Calculated properties

Q: What does DD-RSH-CAM give for the Pt interstitial (Pt_i) in HfZrO4 [P-1] (ordered alloy) (remark: a lower state may be missing; spin-orbit coupling matters here, and is left out; less sure for a partly filled d or f shell; this method missed its lab check)?
A: The transition level above valence band (+4/+2) is 1.39 eV, the transition level below conduction band (+4/+2) is 5.14 eV, the transition level above valence band (+2/0) is 4.19 eV, the transition level below conduction band (+2/0) is 2.34 eV, the transition level above valence band (0/-2) is 5.09 eV and the transition level below conduction band (0/-2) is 1.43 eV.

Task: estimate the DD-RSH-CAM result for Te-site vanadium in paratellurite (TeO2) (remark: less sure for a partly filled d or f shell; the host's gap may be too wide; this method missed its lab check).
Answer: transition level above valence band (+1/0) 1.63 eV, transition level below conduction band (+1/0) 3.34 eV, transition level above valence band (0/-1) 2.09 eV, transition level below conduction band (0/-1) 2.88 eV, transition level above valence band (-1/-3) 3.53 eV and transition level below conduction band (-1/-3) 1.44 eV

Task: estimate the G0W0@r2SCAN + r2SCAN relaxation energies result for interstitial As in GaAl3P4 [P-43m] (an ordered alloy) (remark: a lower state may be missing; not converged with the cell's size; not checked against measurements).
Answer: transition level above valence band (+1/-1) 1.69 eV

Q: What does HSE06 give for Ga-site Pt (PtGa) in cubic GaSb (remark: an unsure finite-size correction; spin-orbit coupling matters here, and is left out; less sure for a partly filled d or f shell)?
A: The transition level above valence band (0/-1) is 0.33 eV and the transition level below conduction band (0/-1) is 0.55 eV.

Q: What does DD-r2SCAN give for a defect pair of a Si antisite on the N site and Si-site Ti (SiN–TiSi) in β-Si3N4 [P63/m] (global-minimum configuration found for each charge state) (remark: not checked against measurements)?
A: The transition level above valence band (+1/0) is 2.99 eV, the pressure coefficient of the transition level's height above the valence band (+1/0) is -78 meV/GPa and the pressure coefficient of the transition level's depth below the conduction band (+1/0) is 92 meV/GPa.

Q: What does DD-r2SCAN give for a defect pair of a C antisite on the Si site and Si-site Mg (CSi–MgSi) in 4H-SiC [P63mc] (global-minimum configuration found for each charge state) (remark: the spin is unsure; its two charges lie on unlike sites or axes; not checked against measurements)?
A: The transition level above valence band (0/-1) is 1.03 eV, the pressure coefficient of the transition level's height above the valence band (0/-1) is -31 meV/GPa and the pressure coefficient of the transition level's depth below the conduction band (0/-1) is 34 meV/GPa.

Task: estimate the dielectric-dependent range-separated hybrid r2SCAN result for free-standing InSe monolayer with Nb at the In site (remark: the defect holds the carrier little better than the perfect sheet does; such values missed their lab check).
Answer: transition level above valence band (+2/+1) 0.24 eV, transition level below conduction band (+2/+1) 2.94 eV and transition level relative to the vacuum level (+2/+1) -6.71 eV

Task: estimate the HSE06 result for Ge on Ga's site next to interstitial N in wurtzite GaN [P63mc] (in its lowest form at each charge) (remark: not checked against measurements).
Answer: transition level above valence band (+1/0) 1.80 eV, pressure coefficient of the transition level's height above the valence band (+1/0) -3 meV/GPa and pressure coefficient of the transition level's depth below the conduction band (+1/0) 41 meV/GPa

Q: What does HSE06 give for Ir substituting for Bi in orthorhombic SBT [Cmc2_1] (remark: spin-orbit coupling matters here, and is left out; less sure for a partly filled d or f shell; a charge may not be stable; the host's gap is unsure)?
A: The transition level above valence band (0/-1) is 3.14 eV, the transition level below conduction band (0/-1) is 0.62 eV, the transition level above valence band (-1/-2) is 3.29 eV and the transition level below conduction band (-1/-2) is 0.46 eV.

Q: What does r²SCAN give for a defect pair of Al-site Mg and Al-site Zn (MgAl–ZnAl) in α-Al2O3 (global-minimum configuration found for each charge state) (remark: its two charges lie on unlike sites or axes; not checked against measurements)?
A: The transition level above valence band (0/-1) is 0.57 eV, the pressure coefficient of the transition level's height above the valence band (0/-1) is 3 meV/GPa and the pressure coefficient of the transition level's depth below the conduction band (0/-1) is 47 meV/GPa.

Task: estimate the G0W0@r2SCAN + r2SCAN relaxation energies result for Re on Nb's site in ferroelectric LiNbO3 [R3c] (remark: spin-orbit coupling matters here, and is left out; less sure for a partly filled d or f shell; a charge may not be stable; the host's gap is unsure; not converged with the cell's size; not checked against measurements).
Answer: transition level above valence band (+2/+1) 2.98 eV

Q: What does DD-r2SCAN give for Ti on Hf's site next to interstitial N in monoclinic HfO2 [P21/c] (net spin 1 μB at charge 0 and 0 μB at charge -1) (remark: one charge is never the lowest (negative U))?
A: The transition level above valence band (0/-1) is 3.02 eV and the transition level below conduction band (0/-1) is 3.56 eV.

Task: estimate the G0W0@r2SCAN + r2SCAN relaxation energies result for the N interstitial (N_i) in cubic Sc2O3 [Ia-3] (remark: a lower state may be missing; the host's gap may be too narrow; not converged with the cell's size; not checked against measurements).
Answer: transition level above valence band (+3/+2) 0.83 eV and transition level above valence band (0/-1) 3.08 eV

Q: What does DD-r2SCAN give for a substitutional Au atom (AuC) in diamond (C) (overall spin moment 3 μB when the defect charge is 0, 2 μB when it is -1)?
A: The transition level above valence band (0/-1) is 3.66 eV and the transition level below conduction band (0/-1) is 1.92 eV.

Task: estimate the HSEsol result for Sn-site Ca (CaSn) in tetragonal rutile SnO2 (global-minimum configuration found for each charge state) (remark: not checked against measurements).
Answer: transition level above valence band (0/-1) 0.82 eV, pressure coefficient of the transition level's height above the valence band (0/-1) -1 meV/GPa and pressure coefficient of the transition level's depth below the conduction band (0/-1) 55 meV/GPa

Task: estimate the DD-RSH-CAM result for Li on Mg's site in MgZn7Se8 [F-43m] (an ordered alloy) (remark: this method missed its lab check).
Answer: transition level above valence band (+1/-1) 0.42 eV and transition level below conduction band (+1/-1) 2.78 eV

Task: estimate the HISS result for a defect pair of Zn-site Ga and a missing O atom (GaZn–VO) in zincite (ZnO) (overall spin moment 1 μB when the defect charge is +2, 0 μB when it is +1) (remark: one charge is never the lowest (negative U); the pair isn't bound at some charges; this method missed its lab check).
Answer: transition level above valence band (+2/+1) 1.47 eV and transition level below conduction band (+2/+1) 1.99 eV

Q: What does r²SCAN give for Ti-site Ir (IrTi) in tetragonal SrTiO3 [I4/mcm] (overall spin moment 3 μB when the defect charge is +2, 2 μB when it is +1) (remark: depends on the cell's size; may include a distortion of the host itself; this method missed its lab check)?
A: The transition level above valence band (+2/+1) is 0.87 eV and the transition level below conduction band (+2/+1) is 1.43 eV.

Task: estimate the DD-r2SCAN result for a defect pair of a Si antisite on the Hf site and a Si antisite on the Hf site (SiHf–SiHf) in HfSiO4 [I41/amd] (global-minimum configuration found for each charge state) (remark: not checked against measurements).
Answer: transition level above valence band (+1/0) 1.68 eV, pressure coefficient of the transition level's height above the valence band (+1/0) -128 meV/GPa and pressure coefficient of the transition level's depth below the conduction band (+1/0) 153 meV/GPa

Task: estimate the DD-r2SCAN result for Al on Zn's site next to a vacancy of Zn in InGaZnO4 [P2/m] (with its cations ordered, net spin 1 μB at charge +2 and 0 μB at charge +1) (remark: one charge is never the lowest (negative U)).
Answer: transition level above valence band (+2/+1) 1.61 eV and transition level below conduction band (+2/+1) 2.47 eV

Q: What does G0W0@r2SCAN + r2SCAN relaxation energies give for Al-site Be (BeAl) in YAl3N4 [Cm] (ordered-alloy cell, site 2a, N coordination number 4, mean interatomic distance to these N atoms 1.92 Å) (remark: the carriers may be the host's own; a charge may not be stable; the host's gap may be too narrow; not converged with the cell's size; not checked against measurements)?
A: The transition level above valence band (+3/+2) is 0.32 eV.

Task: estimate the DD-r2SCAN result for Ga-site Sb (SbGa) in 3C-GaP (overall spin moment 0 μB when the defect charge is 0, 1 μB when it is -1).
Answer: transition level above valence band (0/-1) 2.15 eV and transition level below conduction band (0/-1) 0.20 eV

Q: What does r2SCAN with HSE06 band edges give for H on F's site in orthorhombic YF3 [Pnma] (on the 8d site with 3 Y + 8 F neighbours at a mean 2.55 Å) (remark: the carriers may be the host's own; a charge may not be stable; the host's gap may be too narrow; the carriers probably lie mostly on the host's atoms)?
A: The transition level above valence band (0/-1) is 9.42 eV, the transition level below conduction band (0/-1) is 0.84 eV, the transition level above valence band (-1/-2) is 9.43 eV and the transition level below conduction band (-1/-2) is 0.83 eV.

Q: What does DD-RSH-CAM give for Al-site Ta (TaAl) in Al2SbAs [P-4m2] (ordered alloy) (remark: spin-orbit coupling matters here, and is left out; less sure for a partly filled d or f shell; a charge may not be stable)?
A: The transition level above valence band (+2/+1) is 0.07 eV and the transition level below conduction band (+2/+1) is 1.35 eV.